Calculated properties

## Ag2CuAl (P4/mmm)
HISS results
remark: doubtful: it relaxed to a cell whose proportions differ from the given one's by over 8%
volume: 15 Å³ per atom

## ZrSn4S4Se6 (P3m1)
r²SCAN+D3(BJ) results
volume: 25 Å³ per atom

## Cu4ZnCdAl2Te8 (Amm2), -0.5% biaxial strain in the (001) plane
DFT (PBEsol) results
volume: 27 Å³ per atom

## NbW3S2Se6 (P-6m2)
rev-vdW-DF2 results
volume: 20 Å³ per atom

## Hf4TeS (P-6m2), P-6m2 order with 0% unlike pairs
DFT (PBEsol) results
volume: 21 Å³ per atom

## gamma-MoC (P-6m2)
SCAN results
volume: 10 Å³ per atom

## CaMnAsH (P4/nmm), at 10 GPa
PET-OMat-S (machine-learned potential) results
volume: 14 Å³ per atom

## HfZr2VN4 (Cm)
DFT (PBEsol) results
volume: 11 Å³ per atom

## RuMoN2 (R-3m)
r2SCAN meta-GGA results
volume: 10 Å³ per atom

## Ti3Nb2C4 (C2/m)
r2SCAN meta-GGA results
volume: 12 Å³ per atom

## NaLaIn2I6 (R3)
PET-OMat-S (machine-learned potential) results
volume: 47 Å³ per atom

## LaAuAg (I4mm)
DFT (PBEsol) results
volume: 23 Å³ per atom